BEEF-vdW gives the (100) surface of In4AlAs5 (space group I-4) (14.2 Å film) a valence band maximum below the vacuum level of 4.82 eV.

HSE06 gives the (010) surface of Fr4RbBr5 (space group Immm) (10.9 Å film) a valence band maximum below the vacuum level of 6.33 eV.

r2SCAN predicts that Fe4PtNi (space group P2/m) has a near-Fermi-level density of states (DOS, window half-width ≈ 0.4 eV) of 0.682 states/eV per atom, a spin polarization near the Fermi level of -59.24 % and a maximum spin magnetic moment on a single atom of 2.901 Bohr magnetons.

PBEsol gives CdZn2Te3 (space group Imm2) a formation energy of -0.39 eV atom⁻¹.

r2SCAN+rVV10 gives Ni(W) in triclinic copper tungstate (space group P-1) (1 of 4 replaced) (remark: not the ground state; doubtful: the cell isn't fully relaxed) a total spin moment ms of the cell of 6 Bohr magnetons and a maximum spin magnetic moment on a single atom of 0.903 Bohr magnetons.

r2SCAN+D3(BJ) gives Al(Cd) in K2CdSn (space group Cmcm) (1 of 8 replaced) (remark: doubtful) a total spin moment ms of the cell of 0.132 Bohr magnetons and a maximum spin magnetic moment on a single atom of 0.009 Bohr magnetons.

PET-MAD-S 1.6 (machine-learned potential) gives Zn2WO4 (space group C2/c) a min. optical phonon freq. at Γ (imag. as negative) of 70.64 cm^-1.

r2SCANh gives Cd3HgSe2Te2 (space group Pm) a calculated largest Eg near the Fermi energy of 0.609 eV and a calculated gap between the highest occupied and lowest unoccupied levels of 0.609 eV.

HSE12s+SOC gives SrCa2Te3(10-10) (space group P-3m1) (11.8 Å slab) an electron affinity (EA) of 2.93 eV.

r2SCAN+D3(BJ) predicts that Ti(Y) in Y3InO6 (space group R-3) (1 of 12 replaced) has a total spin moment ms of the cell of 1 Bohr magnetons and a maximum spin magnetic moment on a single atom of 0.737 Bohr magnetons.

SevenNet-0 (machine-learned potential) predicts that Sc2ZrPd(110) (space group P4/mmm) (9.3 Å slab) has a surface energy of 1.01 J/m².

BEEF-vdW predicts that Ca2Zn3Ge(110) (space group Pmc21) (11.4 Å slab) (remark: doubtful: it includes the strain energy of another functional's geometry) has a surface energy of 0.96 J/m².

BLYP predicts that Ge(Ca)^{0} in Ca2RuNiGe2 (space group P-4m2) (24-atom simulation cell, with respect to the elemental phases) (remark: doubtful: it includes the strain energy of another functional's geometry) has a ΔEf of 1.59 eV.

PBEsol predicts that Vac(Se)^{0} (next to 2 Ba and 4 Ca) in Ba3CaSe4 (space group P4/mmm) (32-atom simulation cell, with respect to the elemental phases) has a ΔEf of 4.08 eV.

PBEsol predicts that La3NiSi3(010) (space group Imm2) (6.5 Å slab) has a surface energy of 1.43 J/m².

r2SCAN predicts that Sr2Ni3(100) (space group Immm) (4.2 Å slab) has a work function φ of 2.70 eV.